Simulation summary

When tetragonal SrAl2Se4 [I422] is calculated with PBEsol (remark: doubtful), the mh* (harmonic average over directions) is 0.425 m_0. When Zn2Cd3Te5 [I-4m2] is calculated with r2SCAN, the mh* (harmonic average over directions) is 0.221 m_0. When SrCaI3Br [C2/m] is calculated with rVV10, the mh* (harmonic average over directions) is 0.733 m_0, the Hill shear modulus is 7.11 GPa, the Hill-averaged Young's modulus is 18.34 GPa, the highest zone-center phonon frequency of the computed cell is 193.4 cm^-1, the E_mix (ref. SrCaI4 and SrCaBr4, both P2/m) is 3.736 meV per atom and the Poisson's ratio (Hill) is 0.290. When tetragonal MgZn4STe4 [I-4] is calculated with PBEsol, the mh* (harmonic average over directions) is 0.265 m_0, the Hill shear modulus is 21.88 GPa, the Hill-averaged Young's modulus is 57.42 GPa, the elastic tensor component C11 is 75.07 GPa and the elastic tensor component C12 is 35.86 GPa. We ran LDA on tetragonal SrPb3O4 [I4mm] (remark: doubtful: it relaxed to a cell whose proportions differ from the given one's by over 8%) and found that its mh* (harmonic average over directions) is 0.790 m_0, its highest zone-center phonon frequency of the computed cell is 440.4 cm^-1 and its E_mix (ref. PbO and SrO, both P4/nmm) is 7.642 meV per atom. When hexagonal La2TeSeH2 [P-6m2] is calculated with TASK, the mh* (harmonic average over directions) is 1.556 m_0. We ran PBEsol+D3(BJ) on monoclinic Au2In2TeSe3 [C2] (remark: doubtful) and found that its mh* (harmonic average over directions) is 0.743 m_0. When Mg2HgN2 [C2/m] is calculated with r2SCAN (remark: doubtful), the mh* (harmonic average over directions) is 1.142 m_0. When trigonal NaRbTa2S4 [P-3m1] is calculated with TASK, the mh* (harmonic average over directions) is 0.566 m_0. We ran rVV10 on trigonal HfP2O6F2 [P-3m1] (remark: doubtful) and found that its mh* (harmonic average over directions) is 2.251 m_0. When orthorhombic YSc2InN4 [Pmmm] is calculated with WC (remark: doubtful), the mh* (harmonic average over directions) is 0.401 m_0. We ran rVV10 on trigonal Sc2H2IBr3 [P3m1] and found that its mh* (harmonic average over directions) is 1.041 m_0, its Hill shear modulus is 17.61 GPa, its Hill-averaged Young's modulus is 45.04 GPa, its elastic tensor component C11 is 102.4 GPa and its elastic tensor component C12 is 32.10 GPa. We ran HISS on rhombohedral MgHg3S2Te2 [R3m] (remark: doubtful: the gap is so narrow that the bands may be inverted) and found that its mh* (harmonic average over directions) is 0.159 m_0. When hexagonal AsSeBr [P6_3mc] is calculated with rev-vdW-DF2, the mh* (harmonic average over directions) is 0.744 m_0, the Hill shear modulus is 15.83 GPa, the Hill-averaged Young's modulus is 39.87 GPa, the elastic tensor component C11 is 74.68 GPa and the elastic tensor component C12 is 25.19 GPa. When monoclinic InSbS [P2_1/m] is calculated with r2SCAN, the mh* (harmonic average over directions) is 0.643 m_0. We ran LAK on AlB3P2As2 [Cmm2] and found that its mh* (harmonic average over directions) is 0.267 m_0. We ran rVV10 on triclinic Ga3SeS2 [P-1] (remark: doubtful: it relaxed to a cell whose proportions differ from the given one's by over 8%) and found that its mh* (harmonic average over directions) is 0.245 m_0, its Hill shear modulus is 18.56 GPa, its Hill-averaged Young's modulus is 46.97 GPa, its highest zone-center phonon frequency of the computed cell is 325.7 cm^-1, its E_mix (ref. GaS and GaSe, both R-3m) is 2.875 meV per atom and its Poisson's ratio (Hill) is 0.265. When cubic K5Li3O4 [P-43m] is calculated with rMGGAC (remark: doubtful), the mh* (harmonic average over directions) is 8.945 m_0. When trigonal AgLiZnTe2 [P3m1] is calculated with mBJ+SOC, the mh* (harmonic average over directions) is 0.391 m_0. We ran PBEsol on monoclinic Na2PbGeTeSe3 [Cm] and found that its mh* (harmonic average over directions) is 0.625 m_0, its Hill shear modulus is 6.49 GPa, its Hill-averaged Young's modulus is 18.05 GPa, its highest zone-center phonon frequency of the computed cell is 265.9 cm^-1, its E_mix (ref. Na2PbGeSe4 and Na2PbGeTe4, both Cm) is 1.471 meV per atom and its Poisson's ratio (Hill) is 0.391. When InAl2B2N5 [Imm2] is calculated with optPBE-vdW (remark: doubtful), the mh* (harmonic average over directions) is 0.794 m_0. We ran LDA on YScInN3 [P3m1] (remark: doubtful) and found that its mh* (harmonic average over directions) is 0.413 m_0. When monoclinic Li2InGaSe2Te2 [C2] is calculated with r2SCAN+rVV10, the mh* (harmonic average over directions) is 0.423 m_0. When orthorhombic Ga4AlP4As [Imm2] is calculated with BEEF-vdW, the mh* (harmonic average over directions) is 0.221 m_0.